DFT results

Within r2SCAN, La5Ni2Bi (space group I4/mcm) is found to have a states at Fermi level with spin-orbit coupling of 0.89 per eV per atom.
Tl2AgCuBr6 (space group P21/c) was studied in r2SCAN+U+rVV10, where its states at Fermi level with spin-orbit coupling equals 0.21 per eV per atom.
Within r2SCAN, La2PtSn4 (space group Amm2) is found to have a states at Fermi level with spin-orbit coupling of 0.39 per eV per atom.
Sc3IrCu2Al3 (space group P-62m) was studied in r2SCAN, where its states at Fermi level with spin-orbit coupling equals 0.75 per eV per atom and its cohesive energy with spin-orbit coupling equals 4.75 eV/atom.
CuCoTe6 (space group R-3) was studied in r2SCAN, where its states at Fermi level with spin-orbit coupling equals 0.54 per eV per atom.
V14WCr (space group Cmmm) was studied in r2SCAN, where its states at Fermi level with spin-orbit coupling equals 1.41 per eV per atom and its cohesive energy with spin-orbit coupling equals 4.74 eV/atom.
Hf2AuGa3 (space group Cm) was studied in r2SCAN, where its states at Fermi level with spin-orbit coupling equals 0.40 per eV per atom.
Within r2SCAN, Pt2AuB (space group R3m) is found to have a states at Fermi level with spin-orbit coupling of 0.27 per eV per atom.
Within r2SCAN+rVV10, Ta2Te3 (space group P21/m) is found to have a states at Fermi level with spin-orbit coupling of 0.29 per eV per atom.
Ti5Ta (space group P-62m) was studied in r2SCAN, where its states at Fermi level with spin-orbit coupling equals 1.34 per eV per atom and its cohesive energy with spin-orbit coupling equals 5.06 eV/atom.
Ca3Pd4Sn7 (space group C2/m) was studied in r2SCAN, where its states at Fermi level with spin-orbit coupling equals 0.41 per eV per atom.
HgSb2 (space group P-3m1) was studied in r2SCAN+rVV10, where its states at Fermi level with spin-orbit coupling equals 0.32 per eV per atom.
Within r2SCAN, Ca2Ir2In3Ge (space group Cm) is found to have a states at Fermi level with spin-orbit coupling of 0.46 per eV per atom.
Within r2SCAN+rVV10, La5ZnTe4 (space group I4/m) is found to have a states at Fermi level with spin-orbit coupling of 0.49 per eV per atom.
RhPd8Au2 (space group C2/m) was studied in r2SCAN, where its states at Fermi level with spin-orbit coupling equals 1.09 per eV per atom.
La3Ir2Sn7 (space group Cmmm) was studied in r2SCAN, where its states at Fermi level with spin-orbit coupling equals 0.47 per eV per atom.
Ta4Mo3Rh (space group Pmmm) was studied in r2SCAN, where its states at Fermi level with spin-orbit coupling equals 0.57 per eV per atom.
LiGdPt4 (space group F-43m) was studied in r2SCAN, where its states at Fermi level with spin-orbit coupling equals 0.76 per eV per atom.
Within r2SCAN, Hf6RuZn5 (space group Cmmm) is found to have a states at Fermi level with spin-orbit coupling of 0.18 per eV per atom and a cohesive energy with spin-orbit coupling of 4.46 eV/atom.
Within r2SCAN+rVV10, Rb4Ce3HfSe8 (space group R-3m) is found to have a states at Fermi level with spin-orbit coupling of 0.48 per eV per atom.
Mg14SiBi (space group Amm2) was studied in r2SCAN, where its states at Fermi level with spin-orbit coupling equals 0.35 per eV per atom.
Within r2SCAN, WCrP2 (space group Pmc21) is found to have a states at Fermi level with spin-orbit coupling of 0.49 per eV per atom and a cohesive energy with spin-orbit coupling of 4.89 eV/atom.
Within r2SCAN, Cr3Pt5 (space group Cmmm) is found to have a states at Fermi level with spin-orbit coupling of 0.85 per eV per atom and a cohesive energy with spin-orbit coupling of 4.91 eV/atom.
Within r2SCAN, ZrCoIrGa (space group F-43m) is found to have a states at Fermi level with spin-orbit coupling of 0.28 per eV per atom.
Hg3Tl4S2 (space group C2/m) was studied in r2SCAN+rVV10, where its states at Fermi level with spin-orbit coupling equals 0.14 per eV per atom.
Within r2SCAN, TiTa5Mn6 (space group Cmmm) is found to have a states at Fermi level with spin-orbit coupling of 0.33 per eV per atom and a cohesive energy with spin-orbit coupling of 5.28 eV/atom.
Within r2SCAN, Ca2IrZn3Ga4 (space group P-4m2) is found to have a states at Fermi level with spin-orbit coupling of 0.37 per eV per atom.
Within r2SCAN, CaPdAu4 (space group F-43m) is found to have a states at Fermi level with spin-orbit coupling of 0.24 per eV per atom.
BaPt2Ga4 (space group Immm) was studied in r2SCAN, where its states at Fermi level with spin-orbit coupling equals 0.33 per eV per atom.
Within r2SCAN+rVV10, TlEu2Se3 (space group Immm) is found to have a states at Fermi level with spin-orbit coupling of 1.17 per eV per atom.
Within r2SCAN, YPt2Zn (space group Pnma) is found to have a states at Fermi level with spin-orbit coupling of 0.48 per eV per atom and a cohesive energy with spin-orbit coupling of 4.92 eV/atom.
Ni4Au (space group I4/m) was studied in r2SCAN, where its states at Fermi level with spin-orbit coupling equals 1.31 per eV per atom.